Relaxed structures from a DFT study of ZrCl4 adsorbed on fluorinated hexagonal La2O3(0001), with 15.0 F per nm²

They can include metastable forms and reference structures, such as a clean host or a free molecule. Learned potentials proposed many of the starting structures, and made any amorphous part.

A slab (Cl4F18La36O45Zr), relaxed in r2SCAN+rVV10 with the first 45 atoms held:
104
Lattice="11.7859 0 0 -5.893 10.2069 0 0 0 32" pbc="T T F"
O 1.963 1.134 5
O 5.891 1.134 5
O 9.82 1.134 5
O -0.001 4.536 5
O 3.927 4.536 5
O 7.856 4.536 5
O -1.966 7.938 5
O 1.963 7.938 5
O 5.891 7.938 5
La -0.001 2.267 5.603
La 3.928 2.267 5.603
La 7.856 2.267 5.603
La -1.965 5.67 5.603
La 1.963 5.67 5.603
La 5.892 5.67 5.603
La -3.93 9.072 5.603
La -0.001 9.072 5.603
La 3.928 9.072 5.603
O 3.926 0 7.106
O 7.855 0 7.106
O 11.784 0 7.106
O 1.962 3.402 7.106
O 5.891 3.402 7.106
O 9.82 3.402 7.106
O -0.002 6.805 7.106
O 3.926 6.805 7.106
O 7.855 6.805 7.106
La 1.96 1.131 8.585
La 5.888 1.131 8.585
La 9.817 1.131 8.585
La -0.005 4.533 8.585
La 3.924 4.533 8.585
La 7.853 4.533 8.585
La -1.969 7.936 8.585
La 1.96 7.936 8.585
La 5.888 7.936 8.585
O -0.004 2.265 9.241
O 3.924 2.265 9.241
O 7.853 2.265 9.241
O -1.968 5.668 9.241
O 1.96 5.668 9.241
O 5.889 5.668 9.241
O -3.933 9.07 9.241
O -0.004 9.07 9.241
O 3.924 9.07 9.241
O 1.997 1.115 10.946
O -1.992 7.902 10.96
O 5.853 7.991 10.968
O 9.716 1.057 11.122
O 5.893 1.251 11.104
O 7.944 4.487 11.103
O -0.017 4.533 11.151
O 3.953 4.526 11.158
O 1.978 7.922 11.194
La 3.821 2.254 11.673
La 7.852 2.264 11.707
La -1.917 5.75 11.701
La 5.975 5.78 11.702
La 3.945 8.998 11.713
La -3.915 9.079 11.697
La 0.041 2.158 11.775
La 1.956 5.629 11.77
La -0.116 9.115 11.794
O 1.83 2.988 13.164
O -0.287 7.174 13.201
O 4.448 6.753 13.256
O -4.075 7.192 13.296
O -2.207 9.929 13.305
O -5.506 10.111 13.378
F 6.2 4.204 13.543
O -1.162 2.665 13.733
O 1.109 9.934 13.721
F 4.411 2.383 14.082
F 7.906 2.357 14.149
F -2.182 5.207 14.137
O 1.992 5.649 14.21
F 3.689 9.305 14.238
La 2.242 1.105 14.722
La 5.888 8.105 14.656
La 4.04 4.791 14.846
La -2.119 7.682 14.756
La 1.538 7.833 14.807
La 0.229 4.191 14.939
La 9.911 1.271 15.323
La 6.005 1.023 15.371
La 7.834 4.367 15.636
F 6.032 5.904 15.595
F -3.919 9.069 15.648
F -0.418 8.952 15.801
F 2.376 3.462 15.897
F -0.168 6.354 15.858
F 0.292 1.839 15.964
F 5.689 3.391 16.136
F 3.768 7.187 16.081
F 3.923 0.891 16.316
F -1.763 3.571 16.288
F -3.16 6.353 16.394
F 7.92 2.094 16.561
F 4.994 9.454 16.646
Cl 2.067 9.524 17.178
Zr 4.092 8.131 18.059
Cl 6.202 7.11 18.332
Cl 2.643 6.374 18.73
Cl 4.143 9.575 19.901

A slab (Cl4F18La36O45Zr), relaxed in r2SCAN+rVV10 with the first 45 atoms held:
104
Lattice="11.7859 0 0 -5.893 10.2069 0 0 0 32" pbc="T T F"
O 1.963 1.134 5
O 5.891 1.134 5
O 9.82 1.134 5
O -0.001 4.536 5
O 3.927 4.536 5
O 7.856 4.536 5
O -1.966 7.938 5
O 1.963 7.938 5
O 5.891 7.938 5
La -0.001 2.267 5.603
La 3.928 2.267 5.603
La 7.856 2.267 5.603
La -1.965 5.67 5.603
La 1.963 5.67 5.603
La 5.892 5.67 5.603
La -3.93 9.072 5.603
La -0.001 9.072 5.603
La 3.928 9.072 5.603
O 3.926 0 7.106
O 7.855 0 7.106
O 11.784 0 7.106
O 1.962 3.402 7.106
O 5.891 3.402 7.106
O 9.82 3.402 7.106
O -0.002 6.805 7.106
O 3.926 6.805 7.106
O 7.855 6.805 7.106
La 1.96 1.131 8.585
La 5.888 1.131 8.585
La 9.817 1.131 8.585
La -0.005 4.533 8.585
La 3.924 4.533 8.585
La 7.853 4.533 8.585
La -1.969 7.936 8.585
La 1.96 7.936 8.585
La 5.888 7.936 8.585
O -0.004 2.265 9.241
O 3.924 2.265 9.241
O 7.853 2.265 9.241
O -1.968 5.668 9.241
O 1.96 5.668 9.241
O 5.889 5.668 9.241
O -3.933 9.07 9.241
O -0.004 9.07 9.241
O 3.924 9.07 9.241
O 2.001 1.1 10.972
O -2.04 7.904 10.973
O 5.867 8.008 10.982
O 9.711 1.036 11.145
O 5.888 1.26 11.124
O 3.943 4.522 11.127
O 7.954 4.498 11.102
O 0.003 4.565 11.096
O 1.986 7.893 11.116
La 0.03 2.205 11.729
La 3.826 2.267 11.664
La 7.861 2.28 11.701
La -1.895 5.739 11.693
La 5.952 5.776 11.712
La 3.922 8.965 11.723
La -3.928 9.08 11.716
La 1.97 5.639 11.791
La -0.085 9.071 11.758
O 1.762 3.078 13.146
O 4.43 6.703 13.227
O -0.294 7.17 13.2
F 6.216 4.061 13.425
O -4.11 7.208 13.363
O -2.136 9.975 13.367
O -1.302 2.882 13.521
O -5.627 10.197 13.488
O 1.21 9.84 13.555
F 4.275 2.489 14.091
F -2.125 5.324 14.149
F 7.878 2.301 14.225
O 1.947 5.712 14.279
F 3.721 9.132 14.265
La 2.17 1.162 14.743
La -2.076 7.765 14.765
La 5.916 8.05 14.776
La 0.143 4.269 14.872
La 3.924 4.775 14.913
La 9.93 1.193 14.987
La 1.597 7.906 14.96
La 5.909 0.966 15.102
La 7.84 4.452 15.421
F 5.967 5.771 15.458
F -3.921 9.129 15.639
F 0.184 1.98 15.814
F 2.246 3.437 15.884
F -0.25 6.376 15.887
F -0.337 8.983 15.876
F 3.799 7.138 15.987
F 7.947 0.413 16.125
F 6.03 3.159 16.122
F 9.713 3.329 16.223
F 3.893 0.901 16.259
F -3.279 6.435 16.302
Cl 4.831 9.798 17.304
F 6.05 7.292 17.41
Cl 3.966 4.99 18.027
Cl 1.848 7.968 18.019
Zr 4.242 7.413 18.15
Cl 4.616 7.719 20.43
